* α-Al2O3 (R-3c), Sb on Al's site, charge -2, Sb relaxed off the site, no free-carrier scattering, 1e20 defects/cm³: r2SCAN + T-matrix and Boltzmann transport (remark: this method missed its lab check on dopants that give free carriers; the defect's scattering is probably a little low; the change in the bonds probably reaches beyond the atoms calculated) average phonon-defect scattering rate at 2 THz 4.3 ns⁻¹, average phonon-defect scattering rate at 3 THz 44 ns⁻¹, average phonon-defect scattering rate at 4 THz 540 ns⁻¹, average phonon-defect scattering rate at 6 THz 310 ns⁻¹, average phonon-defect scattering rate at 8 THz 250 ns⁻¹, average phonon-defect scattering rate at 12 THz 290 ns⁻¹
* gas-phase Ni(C2H4)(CO)2⁺ production via e⁻ + Ni(C2H4)(CO)3 → Ni(C2H4)(CO)2⁺ + CO + 2e⁻: B2GP-PLYP-D3(BJ)//ωB97X-D3(BJ) (remark: not checked against measurements; the double hybrid and the other functionals disagree) thermochemical onset at 0 K 10.45 eV
* Ir(111)-(2×2)-O (θ = 1/4, fcc sites), Cl atom (bonded to Hf; one of 2 alike) of intact adsorbed HfCl4, θ = 0.98 nm⁻²: r2SCAN ΔSCF on r2SCAN+rVV10 geometries (remark: its lab check passed, but had no case like this) binding energy Eb of the chlorine 2p3/2 level with respect to the Fermi energy after calibration to one experimental line 197.95 eV
* reaction C2H6* → 2 CH3* on Si-terminated tetragonal WSi2(112): harmonic transition-state theory on optB88-vdW//rev-vdW-DF2 (remark: the same calculation in rev-vdW-DF2 missed its lab check on barriers) log10(kf/s⁻¹) at 200 °C -8.9, log10(kf/s⁻¹) at 300 °C -5.2, log10(kf/s⁻¹) at 400 °C -2.5, common logarithm of the rate constant of the back reaction in s⁻¹ per site, at 300 °C and unit coverages -16.3, log10 of the reactive uptake coefficient per gas-surface collision at T = 300 °C -16.7
* aminated (001) surface of monoclinic HfO2, bearing bridging NH2 and OH at 3.8 and 3.8 nm⁻², respectively, after adsorbing 1.9 HF per nm², A = 1.05 nm² per surface cell: r2SCAN+rVV10 (remark: a rebuilt layer, which a real surface needn't reach; from a provisional projection; the starting surface has a lower form) mean ICOHP of the intact back bonds to N, O before the modification (surface Hf bonded to 1 F of the added atoms) -4.70 eV, mean ICOHP of the intact back bonds to N, O after the modification (surface Hf bonded to 1 F of the added atoms) -4.57 eV
* beta-Ga2O3 (C2/m) containing 1.6×10²¹ hafnium atoms per cubic centimeter in place of 4.17% of its gallium atoms, charge-neutral periodic doping, site bonded to 6 oxygen atoms, cell fixed to the undoped r2SCAN lattice, dopant site symmetry m, no spin-orbit interaction: HSE06 on r2SCAN geometries (remark: this method missed its lab check) calculated carrier-induced bandgap shift at matched electron density (undoped host, uniform neutralising background) -0.168 eV, blue shift of the absorption edge of the undoped host at the same electron concentration in jellium 1.290 eV, m*_opt (undoped host + jellium, same electron concentration) 0.450 mₑ, unscreened free-carrier plasma energy of the undoped crystal with as many electrons and a uniform neutralising background 2.20 eV
* the gas-phase reaction TeMe(SMe) → TeMe + SMe: r2SCAN-D4//PBE0-D3(BJ) (remark: not checked against measurements; spin-orbit coupling is treated only roughly) bond strength as the dissociation enthalpy at T = 298 K 203.8 kJ mol⁻¹
* dissociative electron attachment to gas-phase SiH3OO yielding O⁻ and SiH3O, parent molecule: silylperoxyl radical: PBE0-D3(BJ)//ωB97X-D3(BJ) (remark: not checked against measurements) thermochemical onset at 0 K 1.30 eV